Relaxed structures from a DFT study of Nb at the coincidence interface of Rh(111) with Ti-terminated TiN(111)

They can include metastable forms and reference structures, such as a clean host or a free molecule. Learned potentials proposed many of the starting structures, and made any amorphous part.

A periodic cell (N39NbRh95Ti52), relaxed in r2SCAN with the first 42 atoms held:
187
Lattice="10.7495 0 0 -5.3747 9.3093 0 5.3747 -3.1031 22.6404" pbc="T T T"
N -0.007 6.211 18.443
N 8.236 -2.382 18.465
N 11.131 -1.672 18.489
N 14.062 -0.972 18.465
N 6.213 -0.243 18.474
N 9.096 0.505 18.489
N 11.999 1.18 18.489
N 4.157 1.887 18.52
N 7.029 2.67 18.52
N 9.928 3.368 18.465
N 2.043 4.051 18.474
N 4.915 4.766 18.52
N 7.847 5.515 18.474
Ti 10.742 0.004 19.644
Ti 12.8 -2.107 19.669
Ti 4.987 -1.451 19.657
Ti 7.885 -0.723 19.669
Ti 2.906 0.68 19.663
Ti 5.868 1.402 19.665
Ti 8.7 2.19 19.663
Ti 11.541 2.843 19.669
Ti 3.639 3.527 19.665
Ti 6.594 4.395 19.665
Ti 9.505 5.058 19.657
Ti 1.61 5.716 19.657
Ti 4.495 6.453 19.663
Rh 3.951 -0.752 21.787
Rh 6.628 -0.761 21.791
Rh 9.431 -0.79 21.755
Rh 12.085 -0.733 21.755
Rh 8.003 1.464 21.804
Rh 10.709 1.537 21.755
Rh 2.626 1.647 21.804
Rh 9.418 3.81 21.787
Rh 1.387 3.95 21.791
Rh 8.087 6.134 21.791
Rh -0.007 6.211 21.763
Rh 5.473 6.212 21.804
Rh 2.733 6.264 21.787
Rh 5.28 1.582 21.918
Rh 6.732 3.795 21.918
Rh 4.089 3.946 21.918
Rh -0.039 1.546 1.417
Rh 8.054 1.537 1.408
Rh 2.656 1.562 1.406
Rh 5.381 1.556 1.405
Rh -1.398 3.876 1.441
Rh 1.291 3.861 1.44
Rh 4.009 3.865 1.402
Rh 6.697 3.898 1.405
Rh 2.698 6.178 1.442
Rh 5.374 6.226 1.404
Rh -2.699 6.256 1.431
Rh 1.371 8.517 1.439
Rh 4.038 8.524 1.423
Rh -4.044 8.566 1.414
Rh -1.339 8.578 1.445
Rh -0.01 6.214 1.477
Rh 1.321 0.774 3.582
Rh 4.015 0.797 3.613
Rh 6.704 0.779 3.612
Rh 9.386 0.776 3.615
Rh -0.033 3.102 3.616
Rh 2.666 3.107 3.609
Rh 5.355 3.11 3.608
Rh 8.032 3.106 3.617
Rh -1.387 5.447 3.596
Rh 1.329 5.423 3.623
Rh 4.04 5.433 3.584
Rh 6.7 5.441 3.608
Rh 2.684 7.749 3.622
Rh -2.704 7.781 3.617
Rh -0.01 7.768 3.627
Rh 5.365 7.764 3.614
Rh 2.661 0.011 5.797
Rh 5.364 0.012 5.801
Rh 8.059 0.008 5.808
Rh 10.731 0.008 5.807
Rh 1.318 2.331 5.814
Rh 4.01 2.328 5.804
Rh 6.7 2.344 5.81
Rh 9.381 2.335 5.808
Rh -0.022 4.649 5.798
Rh 2.659 4.643 5.801
Rh 5.341 4.662 5.799
Rh 8.029 4.673 5.794
Rh -1.372 6.992 5.786
Rh 1.329 6.983 5.793
Rh 4.009 6.978 5.803
Rh 6.683 6.998 5.807
Rh -0.034 6.216 7.935
Rh 6.732 -0.768 7.971
Rh 9.388 -0.792 8.016
Rh 12.075 -0.752 8.009
Rh 4.042 -0.749 7.976
Rh 2.686 1.547 8.001
Rh 5.369 1.572 7.996
Rh 8.031 1.576 8.009
Rh 10.706 1.563 8.012
Nb 1.305 3.847 8.002
Rh 3.997 3.856 7.997
Rh 6.668 3.902 7.999
Rh 9.341 3.907 7.982
Rh 2.651 6.169 7.978
Rh 5.327 6.193 8.005
Rh 8.011 6.243 7.97
Rh -1.401 5.517 10.145
Rh 0.048 7.745 10.132
Rh 1.222 5.372 10.18
Rh -2.667 7.857 10.245
Rh 9.369 0.737 10.304
Rh 1.282 0.807 10.305
Rh 4.085 0.77 10.267
Rh 6.757 0.757 10.261
Rh 2.617 3.046 10.282
Rh 5.343 3.11 10.304
Rh 10.586 3.086 10.276
Rh 7.992 3.177 10.273
Rh 3.933 5.367 10.269
Rh 6.66 5.504 10.264
Rh 2.703 7.672 10.256
Rh 5.371 7.784 10.296
Ti 4.879 -1.395 12.394
Ti 7.835 -0.669 12.397
Ti 10.745 0.007 12.414
Ti 2.854 0.726 12.394
Ti 5.752 1.462 12.402
Ti 8.685 2.119 12.395
Ti 0.876 2.874 12.407
Ti 3.758 3.608 12.418
Ti 6.61 4.262 12.406
Ti 9.527 4.928 12.399
Ti 1.738 5.788 12.415
Ti 4.578 6.474 12.387
Ti 7.416 7.125 12.393
N -1.663 6.651 13.538
N 1.211 7.432 13.542
N 9.491 -1.171 13.568
N 12.392 -0.498 13.567
N 4.527 0.252 13.583
N 7.426 0.982 13.595
N 10.357 1.683 13.569
N 2.505 2.389 13.594
N 5.372 3.108 13.62
N 8.268 3.805 13.587
N 0.451 4.554 13.551
N 3.325 5.268 13.593
N 6.188 5.951 13.594
Ti -0.004 6.212 14.749
Ti 11.149 -1.673 14.789
Ti 3.294 -0.961 14.774
Ti 6.191 -0.226 14.773
Ti 9.094 0.497 14.794
Ti 11.997 1.19 14.793
Ti 4.136 1.907 14.789
Ti 7.026 2.64 14.789
Ti 9.933 3.343 14.779
Ti 2.074 4.062 14.78
Ti 4.95 4.778 14.79
Ti 7.85 5.485 14.773
Ti 2.891 6.942 14.779
N 12.805 -2.153 16.025
N 4.954 -1.429 16.015
N 7.846 -0.701 16.026
N 10.745 0.004 16.03
N 2.894 0.709 16.035
N 5.786 1.44 16.046
N 8.685 2.162 16.035
N 11.583 2.867 16.027
N 3.719 3.581 16.049
N 6.608 4.302 16.047
N 9.508 5.017 16.015
N 1.648 5.738 16.017
N 4.533 6.451 16.036
Ti 6.603 -1.898 17.274
Ti 9.493 -1.181 17.267
Ti 12.396 -0.487 17.267
Ti 4.549 0.235 17.287
Ti 7.447 0.97 17.285
Ti 10.342 1.682 17.27
Ti 2.478 2.377 17.287
Ti 5.37 3.108 17.317
Ti 8.266 3.834 17.287
Ti 0.416 4.543 17.274
Ti 3.291 5.253 17.289
Ti 6.183 5.976 17.284
Ti 9.087 6.68 17.273

A periodic cell (N39NbRh95Ti52), relaxed in r2SCAN with the first 42 atoms held:
187
Lattice="10.7495 0 0 -5.3747 9.3093 0 5.3747 -3.1031 22.6404" pbc="T T T"
N -0.007 6.211 18.443
N 8.236 -2.382 18.465
N 11.131 -1.672 18.489
N 14.062 -0.972 18.465
N 6.213 -0.243 18.474
N 9.096 0.505 18.489
N 11.999 1.18 18.489
N 4.157 1.887 18.52
N 7.029 2.67 18.52
N 9.928 3.368 18.465
N 2.043 4.051 18.474
N 4.915 4.766 18.52
N 7.847 5.515 18.474
Ti 10.742 0.004 19.644
Ti 12.8 -2.107 19.669
Ti 4.987 -1.451 19.657
Ti 7.885 -0.723 19.669
Ti 2.906 0.68 19.663
Ti 5.868 1.402 19.665
Ti 8.7 2.19 19.663
Ti 11.541 2.843 19.669
Ti 3.639 3.527 19.665
Ti 6.594 4.395 19.665
Ti 9.505 5.058 19.657
Ti 1.61 5.716 19.657
Ti 4.495 6.453 19.663
Rh 3.951 -0.752 21.787
Rh 6.628 -0.761 21.791
Rh 9.431 -0.79 21.755
Rh 12.085 -0.733 21.755
Rh 8.003 1.464 21.804
Rh 10.709 1.537 21.755
Rh 2.626 1.647 21.804
Rh 9.418 3.81 21.787
Rh 1.387 3.95 21.791
Rh 8.087 6.134 21.791
Rh -0.007 6.211 21.763
Rh 5.473 6.212 21.804
Rh 2.733 6.264 21.787
Rh 5.28 1.582 21.918
Rh 6.732 3.795 21.918
Rh 4.089 3.946 21.918
Rh -0.03 1.546 1.415
Rh 8.06 1.538 1.409
Rh 2.664 1.563 1.41
Rh 5.388 1.558 1.405
Rh -1.395 3.88 1.44
Rh 1.299 3.862 1.434
Rh 4.016 3.867 1.406
Rh 6.702 3.9 1.405
Rh 2.707 6.175 1.442
Rh 5.382 6.224 1.41
Rh -2.693 6.256 1.433
Rh 1.377 8.517 1.434
Rh 4.047 8.523 1.416
Rh -4.034 8.566 1.416
Rh -1.331 8.58 1.441
Rh -0.006 6.212 1.48
Rh 1.333 0.79 3.613
Rh 4.028 0.793 3.615
Rh 6.716 0.777 3.612
Rh 9.396 0.774 3.613
Rh -0.025 3.086 3.588
Rh 2.676 3.108 3.613
Rh 5.369 3.109 3.606
Rh 8.044 3.106 3.616
Rh -1.36 5.441 3.62
Rh 1.339 5.426 3.621
Rh 4.034 5.428 3.616
Rh 6.714 5.443 3.612
Rh -2.705 7.792 3.588
Rh 0.003 7.771 3.62
Rh 2.711 7.76 3.589
Rh 5.378 7.765 3.613
Rh 2.683 0.002 5.801
Rh 5.384 0.013 5.797
Rh 8.071 0.007 5.797
Rh 10.743 0.007 5.816
Rh 1.329 2.321 5.798
Rh 4.024 2.324 5.808
Rh 6.72 2.339 5.807
Rh 9.402 2.339 5.802
Rh 2.677 4.644 5.797
Rh -0.014 4.663 5.796
Rh 5.359 4.665 5.807
Rh 8.042 4.673 5.797
Rh -1.347 6.995 5.795
Rh 1.339 6.982 5.797
Rh 4.02 6.988 5.802
Rh 6.704 7.002 5.798
Rh 6.754 -0.759 7.965
Rh 9.405 -0.787 8.011
Rh 12.1 -0.754 8.011
Rh 4.068 -0.747 7.977
Rh 2.701 1.551 8.01
Rh 5.393 1.568 7.992
Rh 8.052 1.58 8.01
Rh 10.724 1.563 8.011
Rh 1.324 3.844 7.967
Rh 4.02 3.859 7.992
Rh 6.692 3.904 7.992
Rh 9.358 3.913 7.978
Nb -0.006 6.214 7.965
Rh 2.678 6.164 7.978
Rh 5.353 6.199 8.009
Rh 8.028 6.246 7.966
Rh 1.286 5.368 10.171
Rh -1.384 5.523 10.173
Rh 0.085 7.757 10.171
Rh 9.399 0.749 10.298
Rh 1.308 0.804 10.297
Rh 4.105 0.779 10.265
Rh 6.785 0.769 10.267
Rh -0.11 3.12 10.252
Rh 2.633 3.057 10.268
Rh 5.37 3.11 10.288
Rh 8.02 3.183 10.265
Rh 3.985 5.371 10.264
Rh 6.691 5.508 10.268
Rh 2.727 7.671 10.251
Rh 5.401 7.782 10.297
Rh -2.634 7.852 10.254
Ti 4.863 -1.405 12.417
Ti 7.827 -0.669 12.395
Ti 10.74 0.002 12.411
Ti 2.851 0.729 12.39
Ti 5.748 1.459 12.402
Ti 8.684 2.117 12.39
Ti 0.865 2.864 12.396
Ti 3.75 3.603 12.4
Ti 6.606 4.261 12.402
Ti 9.526 4.925 12.417
Ti 1.712 5.8 12.418
Ti 4.566 6.474 12.393
Ti 7.408 7.127 12.396
N 9.484 -1.171 13.568
N 12.388 -0.497 13.568
N 4.521 0.251 13.587
N 7.421 0.981 13.594
N 10.353 1.68 13.568
N 2.499 2.391 13.593
N 5.367 3.107 13.616
N 8.263 3.802 13.588
N 0.445 4.548 13.55
N 3.316 5.267 13.587
N 6.18 5.949 13.594
N -1.674 6.649 13.551
N 1.205 7.433 13.55
Ti 11.143 -1.673 14.79
Ti 3.287 -0.961 14.78
Ti 6.188 -0.227 14.775
Ti 9.089 0.495 14.79
Ti 11.993 1.189 14.791
Ti 4.133 1.908 14.786
Ti 7.023 2.638 14.787
Ti 9.929 3.34 14.78
Ti 2.07 4.064 14.775
Ti 4.945 4.775 14.786
Ti 7.843 5.484 14.776
Ti -0.009 6.21 14.755
Ti 2.884 6.943 14.78
N 12.801 -2.153 16.027
N 4.95 -1.43 16.018
N 7.843 -0.7 16.027
N 10.742 0.004 16.029
N 2.891 0.711 16.035
N 5.783 1.44 16.046
N 8.681 2.161 16.035
N 11.581 2.866 16.027
N 3.716 3.581 16.046
N 6.603 4.301 16.047
N 9.504 5.015 16.018
N 1.646 5.736 16.017
N 4.53 6.45 16.035
Ti 6.601 -1.899 17.276
Ti 9.492 -1.181 17.267
Ti 12.394 -0.486 17.268
Ti 4.547 0.236 17.288
Ti 7.445 0.97 17.285
Ti 10.34 1.681 17.268
Ti 2.477 2.377 17.284
Ti 5.368 3.108 17.316
Ti 8.264 3.834 17.287
Ti 0.415 4.542 17.276
Ti 3.291 5.253 17.288
Ti 6.181 5.975 17.284
Ti 9.086 6.679 17.275

A periodic cell (N39NbRh95Ti52), relaxed in r2SCAN with the first 42 atoms held:
187
Lattice="10.7495 0 0 -5.3747 9.3093 0 5.3747 -3.1031 22.6404" pbc="T T T"
N -0.007 6.211 18.443
N 8.236 -2.382 18.465
N 11.131 -1.672 18.489
N 14.062 -0.972 18.465
N 6.213 -0.243 18.474
N 9.096 0.505 18.489
N 11.999 1.18 18.489
N 4.157 1.887 18.52
N 7.029 2.67 18.52
N 9.928 3.368 18.465
N 2.043 4.051 18.474
N 4.915 4.766 18.52
N 7.847 5.515 18.474
Ti 10.742 0.004 19.644
Ti 12.8 -2.107 19.669
Ti 4.987 -1.451 19.657
Ti 7.885 -0.723 19.669
Ti 2.906 0.68 19.663
Ti 5.868 1.402 19.665
Ti 8.7 2.19 19.663
Ti 11.541 2.843 19.669
Ti 3.639 3.527 19.665
Ti 6.594 4.395 19.665
Ti 9.505 5.058 19.657
Ti 1.61 5.716 19.657
Ti 4.495 6.453 19.663
Rh 3.951 -0.752 21.787
Rh 6.628 -0.761 21.791
Rh 9.431 -0.79 21.755
Rh 12.085 -0.733 21.755
Rh 8.003 1.464 21.804
Rh 10.709 1.537 21.755
Rh 2.626 1.647 21.804
Rh 9.418 3.81 21.787
Rh 1.387 3.95 21.791
Rh 8.087 6.134 21.791
Rh -0.007 6.211 21.763
Rh 5.473 6.212 21.804
Rh 2.733 6.264 21.787
Rh 5.28 1.582 21.918
Rh 6.732 3.795 21.918
Rh 4.089 3.946 21.918
Rh 8.064 1.544 1.402
Rh -0.03 1.551 1.415
Rh 2.662 1.569 1.405
Rh 5.389 1.564 1.402
Rh -1.39 3.885 1.444
Rh 1.299 3.87 1.432
Rh 4.016 3.876 1.402
Rh 6.703 3.909 1.399
Rh 2.707 6.186 1.442
Rh 5.384 6.234 1.406
Rh -2.693 6.264 1.431
Rh 1.38 8.523 1.434
Rh 4.048 8.531 1.419
Rh -4.035 8.573 1.417
Rh -1.333 8.584 1.439
Rh -0.003 6.22 1.474
Rh 1.335 0.8 3.602
Rh 4.03 0.808 3.605
Rh 6.718 0.791 3.602
Rh 9.398 0.784 3.607
Rh -0.026 3.115 3.603
Rh 2.681 3.12 3.601
Rh 5.369 3.122 3.597
Rh 8.044 3.119 3.595
Rh -1.362 5.449 3.609
Rh 1.344 5.439 3.618
Rh 4.038 5.439 3.61
Rh 6.709 5.454 3.606
Rh -2.693 7.795 3.608
Rh 0.005 7.783 3.614
Rh 2.699 7.764 3.615
Rh 5.378 7.776 3.61
Rh 2.684 0.026 5.792
Rh 5.387 0.029 5.78
Rh 8.073 0.029 5.797
Rh 10.748 0.024 5.809
Rh 1.315 2.349 5.761
Rh 4.028 2.342 5.788
Rh 6.731 2.363 5.769
Rh 9.397 2.353 5.798
Rh -0.016 4.669 5.779
Rh 2.68 4.656 5.794
Rh 5.363 4.672 5.802
Rh 8.044 4.683 5.787
Rh -1.353 6.992 5.751
Rh 1.349 7.002 5.785
Rh 4.03 7 5.803
Rh 6.706 7.015 5.803
Rh 4.066 -0.755 7.949
Rh -0.01 6.232 7.924
Rh 9.412 -0.763 8.014
Rh 6.761 -0.746 7.964
Rh 12.096 -0.742 8.013
Rh 2.673 1.578 7.992
Rh 5.407 1.585 7.981
Rh 8.056 1.6 8.001
Rh 10.727 1.578 8.008
Rh 1.318 3.872 7.96
Rh 4.025 3.885 7.988
Rh 6.7 3.919 7.985
Rh 9.362 3.93 7.978
Rh 2.682 6.188 7.976
Rh 5.361 6.213 8.013
Rh 8.035 6.262 7.967
Nb 4.101 0.849 10.018
Rh 1.274 5.41 10.128
Rh -1.364 5.574 10.15
Rh 0.091 7.777 10.125
Rh -0.1 3.139 10.248
Rh 2.739 7.703 10.246
Rh 2.75 -1.39 10.268
Rh 1.298 0.838 10.321
Rh 6.778 0.788 10.293
Rh 9.408 0.772 10.299
Rh 2.617 3.091 10.275
Rh 5.378 3.137 10.291
Rh 8.03 3.22 10.262
Rh 3.98 5.401 10.258
Rh 6.7 5.54 10.286
Rh 5.41 7.811 10.304
Ti 4.862 -1.404 12.393
Ti 7.827 -0.68 12.402
Ti 10.732 -0.008 12.421
Ti 8.685 2.112 12.385
Ti 0.857 2.853 12.401
Ti 3.758 3.579 12.399
Ti 6.608 4.259 12.408
Ti 9.51 4.914 12.387
Ti 1.725 5.776 12.392
Ti 4.569 6.465 12.39
Ti 7.408 7.12 12.412
Ti 2.827 0.715 12.47
Ti 5.758 1.454 12.45
N 0.443 4.546 13.536
N -1.671 6.639 13.545
N 1.205 7.417 13.538
N 9.481 -1.18 13.574
N 12.381 -0.508 13.586
N 4.522 0.242 13.6
N 7.423 0.974 13.607
N 10.349 1.674 13.574
N 2.496 2.392 13.607
N 5.369 3.103 13.63
N 8.262 3.798 13.588
N 3.318 5.257 13.585
N 6.18 5.946 13.6
Ti -0.009 6.2 14.743
Ti 11.143 -1.674 14.796
Ti 3.294 -0.968 14.788
Ti 6.18 -0.237 14.774
Ti 9.088 0.492 14.795
Ti 11.987 1.185 14.803
Ti 4.134 1.903 14.804
Ti 7.029 2.637 14.796
Ti 9.925 3.34 14.775
Ti 2.069 4.056 14.773
Ti 4.945 4.771 14.787
Ti 7.845 5.477 14.779
Ti 2.886 6.935 14.778
N 12.801 -2.157 16.029
N 4.952 -1.437 16.018
N 7.842 -0.706 16.025
N 10.739 0 16.036
N 2.89 0.706 16.043
N 8.684 2.159 16.038
N 11.579 2.867 16.029
N 3.714 3.58 16.05
N 6.604 4.299 16.049
N 9.506 5.013 16.016
N 1.645 5.733 16.014
N 4.527 6.446 16.037
N 5.784 1.435 16.052
Ti 6.602 -1.901 17.274
Ti 9.489 -1.183 17.27
Ti 12.394 -0.489 17.273
Ti 4.548 0.234 17.292
Ti 7.445 0.967 17.286
Ti 10.339 1.681 17.268
Ti 2.476 2.377 17.288
Ti 5.369 3.108 17.318
Ti 8.266 3.833 17.288
Ti 0.414 4.541 17.273
Ti 3.289 5.251 17.287
Ti 6.18 5.974 17.286
Ti 9.087 6.677 17.275

A slab (N39NbRh95Ti52, net moment 10.6 μB), relaxed in r2SCAN with the first 42 atoms held:
187
Lattice="10.7495 0 0 -5.3747 9.3093 0 0 0 33.36" pbc="T T F"
N -0.822 3.368 12.535
N 2.042 4.051 12.544
N -2.903 5.515 12.544
N -0.008 6.21 12.513
N 2.861 6.926 12.535
N -2.062 8.337 12.535
N 0.837 9.066 12.544
N 9.095 0.505 12.559
N 1.25 1.18 12.559
N 4.157 1.887 12.59
N 7.029 2.67 12.59
N 4.915 4.766 12.59
N 5.756 7.637 12.559
Ti 10.742 0.004 13.714
Ti 2.906 0.68 13.732
Ti 5.868 1.401 13.734
Ti 8.7 2.19 13.732
Ti 0.792 2.842 13.739
Ti 3.639 3.526 13.734
Ti 6.594 4.394 13.734
Ti -1.244 5.057 13.727
Ti 1.609 5.716 13.727
Ti 4.495 6.453 13.732
Ti -3.324 7.202 13.739
Ti -0.388 7.858 13.727
Ti 2.509 8.586 13.739
Rh -0.04 1.537 15.825
Rh -0.008 6.21 15.833
Rh 4.056 8.519 15.825
Rh -4.039 8.576 15.825
Rh 8.003 1.464 15.874
Rh 2.625 1.646 15.874
Rh -1.332 3.81 15.857
Rh 1.386 3.95 15.861
Rh -2.662 6.133 15.861
Rh 5.472 6.212 15.874
Rh 2.733 6.264 15.857
Rh 1.253 8.548 15.861
Rh -1.425 8.557 15.857
Rh 5.28 1.582 15.988
Rh 6.731 3.795 15.988
Rh 4.089 3.945 15.988
Ti 10.741 0.005 6.5
Ti 2.886 0.721 6.504
Ti 5.779 1.438 6.508
Ti 8.673 2.153 6.504
Ti 0.819 2.868 6.503
Ti 3.713 3.585 6.508
Ti 6.606 4.3 6.508
Ti -1.249 5.016 6.503
Ti 1.646 5.734 6.503
Ti 4.54 6.449 6.504
Ti -3.317 7.165 6.503
Ti -0.423 7.883 6.503
Ti 2.472 8.599 6.503
N 4.54 0.244 7.633
N 7.434 0.962 7.633
N -0.42 1.676 7.63
N 2.475 2.39 7.633
N 5.367 3.107 7.636
N 8.26 3.824 7.633
N 0.407 4.538 7.63
N 3.3 5.255 7.633
N 6.191 5.971 7.633
N -1.664 6.688 7.629
N 1.233 7.406 7.63
N 4.125 8.121 7.63
N -3.729 8.835 7.63
Ti 9.088 0.485 8.842
Ti 1.235 1.197 8.842
Ti -0.837 3.348 8.843
Ti 2.059 4.058 8.843
Ti -2.905 5.497 8.843
Ti -0.008 6.211 8.838
Ti 2.886 6.925 8.843
Ti 5.778 7.642 8.842
Ti -2.073 8.36 8.843
Ti 0.823 9.077 8.843
Ti 4.13 1.914 8.851
Ti 7.02 2.633 8.851
Ti 4.951 4.776 8.851
N 10.742 0.004 10.096
N 2.889 0.716 10.098
N 5.782 1.44 10.106
N 8.677 2.158 10.098
N 0.825 2.866 10.093
N 3.715 3.581 10.106
N 6.603 4.301 10.106
N -1.249 5.017 10.089
N 1.646 5.733 10.089
N 4.534 6.449 10.098
N -3.321 7.162 10.093
N -0.421 7.883 10.089
N 2.472 8.604 10.093
Ti -0.411 1.68 11.343
Ti 4.117 8.126 11.343
Ti -3.729 8.825 11.343
Ti 4.551 0.238 11.36
Ti 7.446 0.971 11.36
Ti 2.477 2.375 11.359
Ti 5.367 3.107 11.387
Ti 8.26 3.836 11.36
Ti 0.413 4.539 11.351
Ti 3.289 5.249 11.361
Ti 6.177 5.977 11.359
Ti -1.665 6.681 11.352
Ti 1.229 7.411 11.352
Rh 1.327 0.798 18.11
Rh 6.674 0.757 18.148
Rh 9.391 0.766 18.111
Rh 0.009 3.123 18.12
Rh 2.679 3.155 18.149
Rh -1.328 5.418 18.139
Rh 6.752 5.411 18.145
Rh 1.339 5.462 18.138
Rh -2.689 7.74 18.116
Rh -0.032 7.749 18.139
Rh 2.659 7.768 18.115
Rh 5.385 7.762 18.119
Rh 3.98 0.772 18.152
Rh 5.368 3.111 18.189
Rh 8.082 3.076 18.156
Rh 4.038 5.474 18.152
Rh 2.676 0.006 20.3
Rh 5.349 0.004 20.337
Rh 8.041 0.013 20.297
Rh 10.742 0.003 20.312
Rh -1.339 2.319 20.323
Rh 1.341 2.331 20.321
Rh 4.016 2.335 20.345
Rh 6.712 2.322 20.345
Rh 8.065 4.645 20.335
Rh 0.004 4.656 20.325
Rh 2.69 4.677 20.334
Rh 5.377 4.651 20.322
Rh -1.36 6.98 20.326
Rh 1.336 6.997 20.326
Rh 4.029 7.003 20.323
Rh 6.709 6.984 20.32
Rh -0.003 1.547 22.529
Rh 2.678 1.55 22.534
Rh 5.368 1.554 22.54
Rh 8.063 1.551 22.533
Rh -1.347 3.879 22.53
Rh 1.342 3.882 22.529
Rh 4.027 3.887 22.537
Rh 6.715 3.885 22.538
Rh -2.698 6.213 22.527
Rh -0.005 6.214 22.526
Rh 2.688 6.22 22.527
Rh 5.37 6.221 22.526
Rh -4.042 8.535 22.523
Rh -1.355 8.536 22.53
Rh 1.34 8.539 22.528
Rh 4.031 8.539 22.525
Rh 1.331 0.769 24.715
Rh 4.02 0.778 24.711
Rh 6.715 0.778 24.709
Rh 9.405 0.771 24.714
Rh -0.005 3.103 24.705
Rh 2.681 3.107 24.706
Rh 5.368 3.11 24.712
Rh 8.056 3.106 24.707
Rh -1.353 5.436 24.703
Rh 1.341 5.438 24.703
Rh 4.03 5.446 24.71
Rh 6.705 5.445 24.712
Rh -2.708 7.762 24.71
Rh -0.008 7.763 24.704
Rh 2.691 7.765 24.71
Nb 5.368 7.763 24.809
Rh -0.004 0.009 26.911
Rh 5.372 0 26.854
Rh 8.067 0.002 26.872
Rh -1.35 2.343 26.861
Rh 1.346 2.342 26.86
Rh 4.026 2.332 26.856
Rh 6.719 2.333 26.856
Rh -2.683 4.649 26.858
Rh 2.677 4.65 26.858
Rh -0.002 4.66 26.852
Rh 5.37 4.667 26.871
Rh -4.03 6.982 26.91
Rh -1.335 6.983 26.857
Rh 1.329 6.986 26.857
Rh 4.022 6.984 26.909
Rh -2.697 9.307 26.872
